| crystal | theory | result |
|---|---|---|
| oxygen on the (111) face of silver subjected to +1% strain | r2SCAN (our DFT code) | O adsorption energy at 1/4 ML coverage -0.478 eV; E_ads(O) from 1/4 to 1/2 ML 0.499 eV; O adsorption energy (θ = 1/2 → 1 ML) 1.51 eV; work function shift at 1/4 ML coverage 1.17 eV; perpendicular O vibrational frequency at 1/4 ML 373 cm⁻¹ |
| oxygen on Ir(111) at -5% strain | BEEF-vdW (Quantum ESPRESSO) | O adsorption energy at 1/4 ML coverage -1.35 eV; E_ads(O) from 1/4 to 1/2 ML -0.811 eV; work function shift at 1/4 ML coverage 0.53 eV; perpendicular O vibrational frequency at 1/4 ML 514 cm⁻¹ |
| O/Os(1 ML)/Ag/Au(111) | r2SCAN (VASP) | O adsorption energy at 1/4 ML coverage -4.36 eV; E_ads(O) from 1/4 to 1/2 ML -3.60 eV; O adsorption energy (θ = 1/2 → 1 ML) -2.21 eV; perpendicular O vibrational frequency at 1/4 ML 386 cm⁻¹ |
| oxygen adsorbed on a single atomic layer of platinum on iridium (111) | BEEF-vdW (Quantum ESPRESSO) | O adsorption energy at 1/4 ML coverage -0.612 eV; work function shift at 1/4 ML coverage 0.58 eV; perpendicular O vibrational frequency at 1/4 ML 443 cm⁻¹ |
| oxygen on V(110) at -4.5% strain | PET-MAD (a learned potential) | O adsorption energy at 1/4 ML coverage -6.43 eV; E_ads(O) from 1/4 to 1/2 ML -5.33 eV; O adsorption energy (θ = 1/2 → 1 ML) -4.12 eV; perpendicular O vibrational frequency at 1/4 ML 551 cm⁻¹ |
| oxygen on Al(111) at -4% strain | the mean of r2SCAN and BEEF-vdW | O adsorption energy at 1/4 ML coverage -4.41 eV; E_ads(O) from 1/4 to 1/2 ML -4.41 eV; O adsorption energy (θ = 1/2 → 1 ML) -4.70 eV; work function shift at 1/4 ML coverage 0.13 eV; perpendicular O vibrational frequency at 1/4 ML 433 cm⁻¹; surface–subsurface layer swap energy with adsorbed O 0.00 eV/atom |
| atomic oxygen on an Os monolayer on Rh/Os(0001) | BEEF-vdW (VASP) | O adsorption energy at 1/4 ML coverage -2.67 eV; E_ads(O) from 1/4 to 1/2 ML -2.17 eV; work function shift at 1/4 ML coverage -0.0043 eV; perpendicular O vibrational frequency at 1/4 ML 491 cm⁻¹ |
| oxygen on Be(0001) at -4.5% strain | HSE06 (our DFT code, free layers: 4, k points: 12, layers: 8) | O adsorption energy at 1/4 ML coverage -3.60 eV; E_ads(O) from 1/4 to 1/2 ML -2.98 eV; O adsorption energy (θ = 1/2 → 1 ML) 0.686 eV; work function shift at 1/4 ML coverage 0.43 eV |
| +2.7%-strained Pt/Ir/Os(0001) surface (one Pt layer) with adsorbed oxygen | the mean of r2SCAN and BEEF-vdW | O adsorption energy at 1/4 ML coverage -0.784 eV; E_ads(O) from 1/4 to 1/2 ML -0.451 eV; O adsorption energy (θ = 1/2 → 1 ML) 0.661 eV; perpendicular O vibrational frequency at 1/4 ML 434 cm⁻¹; surface–subsurface layer swap energy with adsorbed O 0.094 eV/atom |
| oxygen on a monolayer of Ru on Ir(111) | the mean of r2SCAN and BEEF-vdW | O adsorption energy at 1/4 ML coverage -2.89 eV; E_ads(O) from 1/4 to 1/2 ML -2.31 eV; O adsorption energy (θ = 1/2 → 1 ML) -1.78 eV; work function shift at 1/4 ML coverage 0.17 eV; perpendicular O vibrational frequency at 1/4 ML 480 cm⁻¹; surface–subsurface layer swap energy with adsorbed O 0.19 eV/atom |
| O/Cu/Ir/Cu(111) at +6% strain | PET-MAD (a learned potential) | O adsorption energy at 1/4 ML coverage -2.97 eV; E_ads(O) from 1/4 to 1/2 ML -1.81 eV; O adsorption energy (θ = 1/2 → 1 ML) -0.413 eV; perpendicular O vibrational frequency at 1/4 ML 458 cm⁻¹ |
| oxygen on Re(0001) at +7% strain | PET-MAD (a learned potential) | O adsorption energy at 1/4 ML coverage -5.26 eV; E_ads(O) from 1/4 to 1/2 ML -4.94 eV; O adsorption energy (θ = 1/2 → 1 ML) -4.10 eV; perpendicular O vibrational frequency at 1/4 ML 500 cm⁻¹ |
| oxygen on +5%-strained Pt_ML/Pd(111) | PET-MAD (a learned potential) | O adsorption energy at 1/4 ML coverage -2.42 eV; E_ads(O) from 1/4 to 1/2 ML -1.83 eV; O adsorption energy (θ = 1/2 → 1 ML) -0.801 eV; perpendicular O vibrational frequency at 1/4 ML 380 cm⁻¹ |
| oxygen on the (111) face of platinum subjected to -0.5% strain | r2SCAN (VASP) | O adsorption energy at 1/4 ML coverage -1.28 eV; E_ads(O) from 1/4 to 1/2 ML -0.613 eV; work function shift at 1/4 ML coverage 0.15 eV; perpendicular O vibrational frequency at 1/4 ML 479 cm⁻¹ |
| oxygen on -3%-strained Rh_ML/Cu(111) | PET-MAD (a learned potential) | O adsorption energy at 1/4 ML coverage -2.72 eV; E_ads(O) from 1/4 to 1/2 ML -1.88 eV; O adsorption energy (θ = 1/2 → 1 ML) 0.742 eV; perpendicular O vibrational frequency at 1/4 ML 525 cm⁻¹ |
| oxygen on two atomic layers of lead supported on the (0001) face of yttrium (strain +3%) | PET-MAD (a learned potential) | O adsorption energy at 1/4 ML coverage -2.53 eV; E_ads(O) from 1/4 to 1/2 ML -2.78 eV; O adsorption energy (θ = 1/2 → 1 ML) -2.26 eV; perpendicular O vibrational frequency at 1/4 ML 245 cm⁻¹ |